t-ZrO2 (space group P42/nmc) with uncompensated vacancies on 1.56% of the O sublattice, lattice-matched to the (111) plane of the polar phase at 0% biaxial strain, in its own lowest-energy orientation, Zr32O63 supercell | DFT-PBEsol (remark: the same calculation in r2SCAN+rVV10 missed its lab check) | direction-averaged clamped-strain static permittivity 52.5 | static κ normal to the film at fixed strain, fourfold axis about 55° off the film normal 53.0 | lowest principal clamped static permittivity ε^S 19.6 | intermediate principal low-frequency dielectric constant at constant strain, ionic plus electronic 66.2 | highest principal static relative permittivity at constant strain 71.7
monoclinic P21/c-phase ZrO2 containing Ce on 6.25% of the cation sites, with the dopants filling one cation plane and then the adjacent one, normal to the polar phase's c axis, unstrained Zr30Ce2O64 supercell | r2SCAN+rVV10 | direction-averaged clamped-strain static permittivity 20.7 | lowest principal clamped static permittivity ε^S 17.0 | intermediate principal low-frequency dielectric constant at constant strain, ionic plus electronic 21.7 | highest principal static relative permittivity at constant strain 23.3